First-principles data

We ran RPBE on a single niobium atom on the (111) face of platinum (remark: the same calculation in r2SCAN+rVV10 missed its lab check on metal adatoms) and found that its adatom binding energy relative to the free atom (negative = bound) is -6.525 eV.
When a single Co adatom on monolayer WSe2 under 3% of biaxial tension is calculated with PBEsol (remark: the same calculation in r2SCAN+rVV10 missed its lab check on metal adatoms; the adatom is metastable, as it's lower once it enters or rearranges the surface), the adatom binding energy relative to the free atom (negative = bound) is -2.839 eV.
We ran PBEsol on a single W adatom on Mo(110) with Pt in a quarter of its top layer (remark: the same calculation in r2SCAN+rVV10 missed its lab check on metal adatoms; the added element's arrangement is assumed) and found that its adatom binding energy relative to the free atom (negative = bound) is -7.568 eV.
When an adsorbed W monomer on Al(111) with a quarter monolayer of W alloyed into the top layer is calculated with PBEsol (remark: the same calculation in r2SCAN+rVV10 missed its lab check on metal adatoms; the adatom is partly embedded, or the surface buckles under it; the added element's arrangement is assumed), the adatom binding energy relative to the free atom (negative = bound) is -6.411 eV.
When a single rhenium atom on the (100) face of tungsten is calculated with r²SCAN+rVV10 (remark: this method missed its lab check on metal adatoms; the program warned about an electronic state; the slab's magnetism may be an artefact), the adatom binding energy relative to the free atom (negative = bound) is -7.667 eV.
When a single W adatom on Cu(111) with Sb in a quarter of its top layer is calculated with RPBE (remark: the same calculation in r2SCAN+rVV10 missed its lab check on metal adatoms; the adatom is metastable, as it's lower once it enters or rearranges the surface; functionals disagree on its spin; the added element's arrangement is assumed), the adatom binding energy relative to the free atom (negative = bound) is -3.104 eV.
When a single Ag adatom on monolayer 1T-ZrS2 is calculated with PBEsol (remark: the same calculation in r2SCAN+rVV10 missed its lab check on metal adatoms), the adatom binding energy relative to the free atom (negative = bound) is -2.014 eV.
We ran PBEsol on one Pt adatom on the Ta(110) surface biaxially compressed by 3% (remark: the same calculation in r2SCAN+rVV10 missed its lab check on metal adatoms) and found that its adatom binding energy relative to the free atom (negative = bound) is -7.652 eV.
When an isolated Al adatom on a 1T-SnS2 monolayer is calculated with PBEsol (remark: the same calculation in r2SCAN+rVV10 missed its lab check on metal adatoms), the adatom binding energy relative to the free atom (negative = bound) is -3.990 eV.
When a single Sn atom on pristine α-Al2O3(0001) is calculated with PBEsol (remark: the same calculation in r2SCAN+rVV10 missed its lab check on metal adatoms), the adatom binding energy relative to the free atom (negative = bound) is -2.025 eV.
When an isolated Pt adatom on Co(0001) under 1.5% biaxial tensile strain is calculated with RPBE (remark: the same calculation in r2SCAN+rVV10 missed its lab check on metal adatoms), the adatom binding energy relative to the free atom (negative = bound) is -4.445 eV.
We ran RPBE on a single iron atom on the (111) face of iridium (remark: the same calculation in r2SCAN+rVV10 missed its lab check on metal adatoms) and found that its adatom binding energy relative to the free atom (negative = bound) is -3.787 eV.
When a Cr adatom on bare InAs(110) is calculated with rev-vdW-DF2 (remark: the same calculation in r2SCAN+rVV10 missed its lab check on metal adatoms; the adatom is metastable, as it's lower once it enters or rearranges the surface; it lies within the top layers, so is no ordinary adatom), the adatom binding energy relative to the free atom (negative = bound) is -2.336 eV.
When a single Ag adatom on monolayer h-BN under 3% of biaxial tension is calculated with r²SCAN+rVV10 (remark: this method missed its lab check on metal adatoms), the adatom binding energy relative to the free atom (negative = bound) is -0.307 eV.
We ran PBEsol on a single Ir adatom on Ag(111) under 3% of biaxial compression (remark: the same calculation in r2SCAN+rVV10 missed its lab check on metal adatoms; functionals disagree on its spin) and found that its adatom binding energy relative to the free atom (negative = bound) is -3.857 eV.
We ran PBEsol on a single Mn adatom on bare wurtzite ZnO(10-10) (remark: the same calculation in r2SCAN+rVV10 missed its lab check on metal adatoms; the adatom is metastable, as it's lower once it enters or rearranges the surface) and found that its adatom binding energy relative to the free atom (negative = bound) is -2.579 eV.